Crystal, Symmetry, Functional, Result
CuPt2Zn8, #71, r2SCAN, closest Cu–Zn contact distance 2.51 Å; closest Pt–Zn contact distance 2.58 Å; NN Zn–Zn separation 2.60 Å
InPd6SiSr2, #12, r2SCAN, closest Pd–Si contact distance 2.35 Å; closest Pd–In contact distance 2.68 Å; closest Sr–Pd contact distance 3.17 Å